DFT results

* S at the fcc Cu Σ7(111) twist grain boundary, one solute atom per 1.16 nm²: r²SCAN (remark: not checked against measurements) free-surface segregation energy from a substitutional site in bulk Cu (negative if bound) (solute left where the cleavage finds it) -1.53 eV